Computed values

RbC3O3N7 [Pca21, No. 29] by r²SCAN shifted to the HSE06 gap => static refractive index n(0) 1.74, optical dielectric constant 3.03, real part of the complex refractive index at 589 nm 1.79, zero-frequency electronic birefringence Δn(0) 0.136, optical birefringence at 589 nm 0.153, νd 21
LiNaTeCl6 [P-31c, No. 163] by r²SCAN+rVV10 shifted to the HSE06 gap => static refractive index n(0) 2.05, optical dielectric constant 4.20, real part of the complex refractive index at 589 nm 2.16, zero-frequency electronic birefringence Δn(0) 0.032, optical birefringence at 589 nm 0.037, νd 12
MoBaO4Cl [C2/m, No. 12] by r²SCAN+rVV10 shifted to the HSE06 gap => static refractive index n(0) 1.86, optical dielectric constant 3.46, real part of the complex refractive index at 589 nm 1.89, zero-frequency electronic birefringence Δn(0) 0.172, optical birefringence at 589 nm 0.185, νd 35
HfVRhAl [F-43m] by r²SCAN shifted to the HSE06 gap => static refractive index n(0) 4.24, optical dielectric constant 18.0, real part of the complex refractive index at 589 nm 5.49, direct absorption onset at α = 1 μm⁻¹ 1.40 eV, calculated onset energy in excess of the band gap Eg 0.21 eV, direct absorption onset at α = 10 μm⁻¹ 2.12 eV